According to HSE06 ΔSCF on r2SCAN+rVV10 geometries, a Si atom (bonded to 2 H and 2 Cl) of intact adsorbed SiH2Cl2 on pristine β-Si3N4(10-10) (coverage 0.76 per nm²) (remark: not checked against measurements; at best metastable, as a reacted form is lower) has a Si 2p3/2 binding energy shift with respect to Si bound to 2 H and 2 Cl atoms in gaseous SiH2Cl2 of -0.28 eV.